Computed values

[one-shot HSE06 on r²SCAN+rVV10 orbitals and geometries] freestanding (110)-oriented rutile TiO2 (P42/mnm) film 6 cation layers thick, 2×1 cell, bare, doped with 1 Al for Ti and 1 interstitial H per 38 Å² cell, dopants in the outermost cation layer (remark: the same calculation in r2SCAN+rVV10 missed its lab check): segregation energy relative to the film center (negative = favorable) = -0.217 eV per Al
[harmonic transition-state theory on RPBE//rev-vdW-DF2] HCHO* → HCO* + H* on acac-precovered Ru(0001) (2.5 acac/nm²), 1.59 nm² cell, acac: acetylacetonate (remark: any barrier to entering the layer is left out): log10(reaction probability per collision from the gas) at 300 °C, site blocking by the layer ignored = -5.5